With r²SCAN+rVV10, we obtain for a t-ZrO2 (101) slab in vacuum (P42/nmc, 2 cation layers) (hkl in the 3.6 × 3.6 × 5.2 Å cell setting, O → 2 F substitution at a coverage of 4 per 45 Å² on each surface) (remark: not checked against measurements) a bulk energy of the parent phase with respect to monoclinic P21/c bulk of 60.9 meV per cation. With one-shot HSE06 on r²SCAN+rVV10 orbitals and geometries, we obtain for a t-Hf0.5Zr0.5O2 (100) slab in vacuum (P42/nmc, 4 cation layers) (indexing cell: 3.6 × 3.6 × 5.2 Å, cation order: alternating Hf/Zr planes, adsorbates: none) (remark: not checked against measurements) a bulk energy of the parent phase with respect to monoclinic P21/c bulk of 125.5 meV per cation. Calculations on a free-standing HfO2 slab (parent phase: polar orthorhombic Pca21, orientation: (001), cation layers: 2) (polar axis: c, positive face: 1 F⁻ added per cell, negative face: 1 × (O → F) per cell, cell area: 26 Å², face labels: by as-cut polarization) with PBEsol on r²SCAN+rVV10 geometries (remark: not checked against measurements) yield a bulk energy of the parent phase with respect to monoclinic P21/c bulk of 60.0 meV per cation.